Computed values

brannerite-type cadmium metavanadate was studied in r2SCAN, where its hole effective mass in the heaviest direction equals 4.14 m_0, its splitting between the top two valence bands at the VBM equals 0.84 eV, its minimum CB to CB+1 separation ΔE_min around the CBM equals 0.11 eV, its minimum splitting between the top two valence bands near the VBM equals 0.47 eV, its absolute CBM offset between spin channels equals 0.00 eV and its energy separation between the VBM and the opposite-spin valence band edge equals 0.00 eV.
Sr2SnGeO6 (I4/m) was studied in r2SCAN, where its hole effective mass in the heaviest direction equals 2.68 m_0, its splitting between the top two valence bands at the VBM equals 0.00 eV, its minimum CB to CB+1 separation ΔE_min around the CBM equals 4.07 eV and its minimum splitting between the top two valence bands near the VBM equals 0.00 eV.
Cu1 Rb1 S4 Y2 (Cmcm) was studied in r2SCAN+rVV10, where its hole effective mass in the heaviest direction equals 4.87 m_0, its splitting between the top two valence bands at the VBM equals 0.13 eV, its minimum CB to CB+1 separation ΔE_min around the CBM equals 0.00 eV, its minimum splitting between the top two valence bands near the VBM equals 0.06 eV, its average effective mass of the heavier carrier equals 0.99 m_0 and its contrast between electron and hole directions equals 7.0.
calcium tungsten oxide (I41/a) was studied in r2SCAN, where its hole effective mass in the heaviest direction equals 18.62 m_0, its splitting between the top two valence bands at the VBM equals 0.00 eV, its minimum CB to CB+1 separation ΔE_min around the CBM equals 0.16 eV, its minimum splitting between the top two valence bands near the VBM equals 0.00 eV, its average effective mass of the heavier carrier equals 3.73 m_0 and its heavier-to-lighter carrier mean effective mass ratio equals 1.16.
cubic perovskite lithium barium hydride was studied in r2SCAN, where its hole effective mass in the heaviest direction equals 0.42 m_0, its hole DOS mass equals 0.89 m_0, its splitting between the top two valence bands at the VBM equals 2.19 eV and its minimum splitting between the top two valence bands near the VBM equals 1.86 eV.
Within r2SCAN, Li2SnO2 (P21/m) is found to have a hole effective mass in the heaviest direction of 2.48 m_0, a splitting between the top two valence bands at the VBM of 1.21 eV, a minimum CB to CB+1 separation ΔE_min around the CBM of 0.00 eV, a minimum splitting between the top two valence bands near the VBM of 0.63 eV, a r2SCAN conduction-band effective mass along the lightest intralayer direction of 0.28 m_0 and a r²SCAN intralayer electron mass anisotropy ratio (heaviest/lightest direction) of 2.8.
Within r2SCAN, As2 Cu1 Li3 Mn1 (P63mc) (remark: or more) is found to have a hole effective mass in the heaviest direction of 50 m_0.
Within r2SCAN+D4, Cu1 I6 Li1 Zr1 (P3) (remark: or more) is found to have a hole effective mass in the heaviest direction of 50 m_0.
Within r2SCAN+rVV10, Mg1 Na2 Sn1 (P63/mmc) is found to have a hole effective mass in the heaviest direction of 12.96 m_0, a splitting between the top two valence bands at the VBM of 0.00 eV, a minimum CB to CB+1 separation ΔE_min around the CBM of 2.53 eV, a minimum splitting between the top two valence bands near the VBM of 0.00 eV, an absolute CBM offset between spin channels of 0.00 eV and an energy separation between the VBM and the opposite-spin valence band edge of 0.00 eV.
Within r2SCAN, Ba2PbWO6 (R-3) is found to have a hole effective mass in the heaviest direction of 0.60 m_0, a splitting between the top two valence bands at the VBM of 1.62 eV, a minimum CB to CB+1 separation ΔE_min around the CBM of 0.32 eV and a minimum splitting between the top two valence bands near the VBM of 1.20 eV.
Ag1 K2 S3 Sb1 (P213) was studied in r2SCAN, where its hole effective mass in the heaviest direction equals 10.22 m_0, its splitting between the top two valence bands at the VBM equals 0.03 eV, its minimum CB to CB+1 separation ΔE_min around the CBM equals 0.00 eV, its minimum splitting between the top two valence bands near the VBM equals 0.00 eV, its absolute CBM offset between spin channels equals 0.00 eV and its energy separation between the VBM and the opposite-spin valence band edge equals 0.00 eV.
Within r2SCAN+rVV10, Al3 In1 P4 (R3m) is found to have a hole effective mass in the heaviest direction of 22.5 m_0, a splitting between the top two valence bands at the VBM of 0.00 eV, a minimum CB to CB+1 separation ΔE_min around the CBM of 0.63 eV and a minimum splitting between the top two valence bands near the VBM of 0.00 eV.